Calculated properties

amorphous InGaZnO4 (cooled at 270 K/ps), O atom (bonded to 1 In and 2 Zn; to 2 In and 1 Zn without the defect; 2.15 Å from the defect) at an O vacancy (charge +2; the missing O was bonded to 2 In and 1 Zn; nearest metals Zn at 2.0 Å, In at 2.5 Å, In at 2.6 Å, Zn at 2.8 Å and Zn at 3.0 Å)
functional: DFT-r2SCAN
remark: such values missed their lab check; a learned potential made the glass; includes a lasting rearrangement of the glass
C_Q (e²qQ/h) of ¹⁷O: 6.18 MHz
electric field gradient asymmetry parameter: 0.04